First-principles data

a free-standing (101) film of 3 cation layers cut from tetragonal (P42/nmc) HfO2, indexed on a 3.6 × 3.6 × 5.2 Å cell, with 4 H2O taken up on each face per 45 Å² cell
functional: one-shot HSE06 on r2SCAN+rVV10 orbitals and geometries
remark: the same calculation in r2SCAN+rVV10 missed its lab check; it may have no barrier to the lower form; only metastable
E<sub>surf</sub> (mean of both faces, relative to the crystal and free H2O at 0 K): -0.18 J m-2
adsorption energy per H<sub>2</sub>O relative to the bare film (negative if favorable): -0.961 eV